Simulation summary

At the DD-PBE0 level, chlorine substituting for oxygen in amorphous InGaZnO4 (at an O site originally bonded to Ga at 1.83 Å, Ga at 1.85 Å, Zn at 1.96 Å, Fermi level at the conduction band minimum, against ½Cl2 and ½O2) (remark: a learned potential made the glass; not checked against measurements; one site in one model; the ion has left its site, so it's more like an interstitial near a neutral vacancy) shows a formation energy at charge -1 of 3.15 eV.
According to PBEsol ΔSCF on r2SCAN+rVV10 geometries, an F atom (bonded to Si of the surface) of reacted MoF6 (split into CH3F5Mo (with CH3 from the slab, with no bond to the surface) and F (on Si)) on amorphous SiO2 with 2.1 OSiMe3 and 2.1 OH per nm² (coverage 0.69 per nm²) (remark: not checked against measurements; one small patch, and a learned potential made the glass; the surface is metastable, as it has a lower form; other products may be lower) has a F 1s binding energy minus that of F bonded to Mo in gaseous MoF6 of -1.58 eV.